Simulation summary

formula, symmetry, system, theory, result
FeCoB₂ (010), Amm2, 4.3 Å thick layer, DFT (PBE), mean density of states in a window of roughly ±0.2 eV centred on EF 0.902 states/eV per atom; degree of spin polarisation around EF -42.32 %; maximum spin magnetic moment on a single atom 2.079 μ_B
LiCoAs (001), P4/nmm, 12.1 Å thick layer, DFT (LDA), mean density of states in a window of roughly ±0.2 eV centred on EF 0.856 states/eV per atom
WTi₅C₆ (100), C2/m, 19.2 Å thick layer, DFT (PBE), mean density of states in a window of roughly ±0.2 eV centred on EF 0.249 states/eV per atom
TiNbMo₂ (010), Imm2, 8.8 Å thick layer, DFT (LDA), mean density of states in a window of roughly ±0.2 eV centred on EF 1.100 states/eV per atom
Pt₂GeSi (100), Pmn2₁, 7.3 Å thick layer, DFT (PBEsol), mean density of states in a window of roughly ±0.2 eV centred on EF 0.427 states/eV per atom
BaHg (110), Pm3̄m, 11.6 Å thick layer, DFT (PBEsol), mean density of states in a window of roughly ±0.2 eV centred on EF 0.849 states/eV per atom
L10 NiFe (110), -, 3.5 Å thick layer, DFT (PBEsol), mean density of states in a window of roughly ±0.2 eV centred on EF 1.031 states/eV per atom; degree of spin polarisation around EF -63.38 %; maximum spin magnetic moment on a single atom 2.859 μ_B
NiSi₂ (111), Fm3̄m, 6.2 Å thick layer, DFT (PBE), mean density of states in a window of roughly ±0.2 eV centred on EF 0.427 states/eV per atom